First-principles data

Y2VO4(PO4) (I-4m2)
functional: r2SCAN
bulk over shear modulus: 2.51
longitudinal sound speed: 7.17 km/s
transverse sound speed: 3.66 km/s
mean sound speed: 4.10 km/s
Debye temperature: 523 K
minimum lattice thermal conductivity: 1.5 W/(m K)

MnHfO<sub>4</sub> (P2/c, monoclinic)
functional: r2SCAN+U
bulk over shear modulus: 2.11
longitudinal sound speed: 5.91 km/s
transverse sound speed: 3.19 km/s
mean sound speed: 3.56 km/s
Debye temperature: 488 K
minimum lattice thermal conductivity: 1.4 W/(m K)

rock-salt calcium telluride
functional: r2SCAN+rVV10
bulk over shear modulus: 1.52
longitudinal sound speed: 4.24 km/s
transverse sound speed: 2.51 km/s
mean sound speed: 2.78 km/s
Debye temperature: 261 K
minimum lattice thermal conductivity: 0.51 W/(m K)

FeIr<sub>2</sub> (C2/m, monoclinic)
functional: r2SCAN
remark: metallic, and in good metals electrons carry most of the heat
bulk over shear modulus: 2.10
longitudinal sound speed: 5.04 km/s
transverse sound speed: 2.72 km/s
mean sound speed: 3.03 km/s
Debye temperature: 379 K
minimum lattice thermal conductivity: 1.0 W/(m K)

iron uranate (Pca2<sub>1</sub>, orthorhombic)
functional: r2SCAN+U
bulk over shear modulus: 2.39
longitudinal sound speed: 5.10 km/s
transverse sound speed: 2.64 km/s
mean sound speed: 2.96 km/s
Debye temperature: 377 K
minimum lattice thermal conductivity: 1.1 W/(m K)

YScNi<sub>2</sub> (P4/mmm, tetragonal)
functional: r2SCAN
remark: metallic, and in good metals electrons carry most of the heat
bulk over shear modulus: 2.41
longitudinal sound speed: 5.10 km/s
transverse sound speed: 2.64 km/s
mean sound speed: 2.95 km/s
Debye temperature: 340 K
minimum lattice thermal conductivity: 0.86 W/(m K)

La<sub>4</sub>Mg<sub>3</sub>Sn (R-3m, rhombohedral)
functional: r2SCAN
remark: metallic, and in good metals electrons carry most of the heat
bulk over shear modulus: 1.91
longitudinal sound speed: 3.62 km/s
transverse sound speed: 2.01 km/s
mean sound speed: 2.24 km/s
Debye temperature: 211 K
minimum lattice thermal conductivity: 0.43 W/(m K)

YSc<sub>2</sub>Pd<sub>4</sub>In (R-3m, rhombohedral)
functional: r2SCAN
remark: metallic, and in good metals electrons carry most of the heat
bulk over shear modulus: 3.51
longitudinal sound speed: 4.44 km/s
transverse sound speed: 2.02 km/s
mean sound speed: 2.27 km/s
Debye temperature: 256 K
minimum lattice thermal conductivity: 0.67 W/(m K)